C12H8CdN8 [C2/c]; r²SCAN+rVV10; effective mass of holes in the c direction: 2.3 mₑ
CmHI2 [R3m]; r²SCAN+rVV10; hole effective mass m_h* in the (001) plane: 1.4 mₑ; effective mass of holes in the c direction: 1.0 mₑ
Br2 F1 K1 Mn1 [P4/mmm]; r²SCAN+U+rVV10; hole effective mass m_h* in the (001) plane: 6.7 mₑ; effective mass of holes in the c direction: 2.6 mₑ
C11H11ClN4O2 [Cc]; r²SCAN+rVV10; b-axis hole mass m_h,b: 1.1 mₑ; hole effective mass m_h* at 6° from [100]: 39 mₑ
alpha-PbF2 [Pnma]; r²SCAN; b-axis hole mass m_h,b: 1.8 mₑ; hole effective mass along the a axis: 2.0 mₑ; effective mass of holes in the c direction: 2.1 mₑ
S2 Se2 Si1 Sr2 [P2_1/m]; r²SCAN+rVV10; b-axis hole mass m_h,b: 0.22 mₑ; hole effective mass m_h* at 7° from [100]: 7.0 mₑ; hole effective mass at 7 degrees from the direction perpendicular to the ab plane: 21 mₑ
Rb2KHgF5 [Immm]; r²SCAN; hole effective mass along the a axis: 0.58 mₑ; b-axis hole mass m_h,b: 16 mₑ
Ba2 Se4 Ti1 [P2_1/m]; r²SCAN+rVV10; b-axis hole mass m_h,b: 0.47 mₑ; hole effective mass m_h* at 15° from [100]: 2.2 mₑ; hole effective mass at 15 degrees from the direction perpendicular to the ab plane: 9.8 mₑ
RbK2AsBr6 [R3]; r²SCAN+rVV10; hole effective mass m_h* in the (001) plane: 6.9 mₑ; effective mass of holes in the c direction: 5.7 mₑ
Cr1 Mn2 O5 [P2/c]; r²SCAN+U; hole mass along an axis tilted 2° from [10−1]: 3.0 mₑ; hole mass along an axis tilted 22° from [101]: 4.1 mₑ; b-axis hole mass m_h,b: 8.1 mₑ
N2 Pr4 Te3 [Pnma]; r²SCAN+rVV10; hole effective mass along the a axis: 0.23 mₑ; effective mass of holes in the c direction: 2.1 mₑ; b-axis hole mass m_h,b: 3.0 mₑ
Al4 Ba1 S7 [Pmn2_1]; r²SCAN; effective mass of holes in the c direction: 1.4 mₑ; b-axis hole mass m_h,b: 1.7 mₑ; hole effective mass along the a axis: 9.2 mₑ
B4 Ca3 H12 O3 [Cmc2_1]; r²SCAN; hole effective mass along the a axis: 1.6 mₑ; b-axis hole mass m_h,b: 4.3 mₑ; effective mass of holes in the c direction: 5.5 mₑ
Mg1 Na2 Se2 [Ibam]; r²SCAN+rVV10; effective mass of holes in the c direction: 0.77 mₑ; b-axis hole mass m_h,b: 2.0 mₑ; hole effective mass along the a axis: 5.5 mₑ
Tl2NbOCl5 [I4mm]; r²SCAN+rVV10; hole effective mass m_h* in the (001) plane: 2.6 mₑ; effective mass of holes in the c direction: 2.0 mₑ
Cl1 I1 Mg1 [C2/m]; r²SCAN+rVV10; b-axis hole mass m_h,b: 0.29 mₑ; hole mass along an axis tilted 15° from [101]: 15 mₑ; m_h* (24° from c): 27 mₑ
Li1 O4 Ti2 [C2/m]; r²SCAN+U; hole effective mass m_h* at 2° from [100]: 0.73 mₑ; b-axis hole mass m_h,b: 5.6 mₑ; hole effective mass at 2 degrees from the direction perpendicular to the ab plane: 18 mₑ
As2 La1 Li2 Na1 [P-3m1]; r²SCAN; hole effective mass m_h* in the (001) plane: 1.6 mₑ; effective mass of holes in the c direction: 0.22 mₑ
Cl6 Ir1 K1 [C2/c]; r²SCAN+rVV10; effective mass of holes in the c direction: 2.2 mₑ; b-axis hole mass m_h,b: 5.6 mₑ
ordered In0.5Ga0.5F3 [P-31c]; r²SCAN; hole effective mass m_h* in the (001) plane: 11 mₑ; effective mass of holes in the c direction: 13 mₑ
MgPoO3 [Pnma]; r²SCAN; hole effective mass along the a axis: 3.6 mₑ; effective mass of holes in the c direction: 3.7 mₑ; b-axis hole mass m_h,b: 5.6 mₑ
Ag1 Cl5 Fe1 [C2/c]; r²SCAN+U+rVV10; m_h* (4° from c): 0.39 mₑ; m_h at 4° to the (100) plane normal: 0.78 mₑ
Li4 O6 Re1 Zn1 [C2]; r²SCAN; b-axis hole mass m_h,b: 3.1 mₑ; hole effective mass m_h* at 7° from [100]: 8.4 mₑ
I3 O1 U1 [C2/m]; r²SCAN+rVV10; b-axis hole mass m_h,b: 0.54 mₑ; hole effective mass m_h* at 14° from [100]: 3.8 mₑ; hole effective mass at 14 degrees from the direction perpendicular to the ab plane: 13 mₑ